First-principles data

Calculations on monoclinic ScPt2Zn2 [P21/m] with r2SCAN yield a Drude plasma frequency of 4.66 eV, a √⟨v_F²⟩ of 5.85 ×10⁵ m/s, a ρ0 × λ of 14.1 ×10⁻¹⁶ Ω m², a ħω_p,min of 3.84 eV, a ħω_p (max) of 5.48 eV and a resistivity scaling figure of merit ρλ for the best axis of 10.6 ×10⁻¹⁶ Ω m².

With r2SCAN, we obtain for orthorhombic ScZr2Sb [Cmcm] an elastic constant C11 of 115 GPa, an elastic constant C12 of 53.1 GPa, an elastic constant C13 of 73.7 GPa, an elastic constant C22 of 181 GPa, an elastic constant C23 of 55.0 GPa and an elastic constant C33 of 119 GPa.

With r2SCAN, we obtain for Y3PdSi3 [Imm2] an Y-4d N(EF) per eV per Y atom of 0.94, a Pd-4d N(EF) per eV per Pd atom of 0.20 and a Si-3p N(EF) per eV per Si atom of 0.26.

Calculations on trigonal SrCaSi4 [P-3m1] with r2SCAN yield a CIELAB lightness L* of 72, a color coordinate a* of -3, a b* value of 5 and a C* (CIELAB color) of 6.